Calculated properties

Q: What does DFT-PBEsol give for SrCaPbFeO$_6$ (space group F$\bar{4}$3m)?
A: The volume is 13.2 A^3/atom.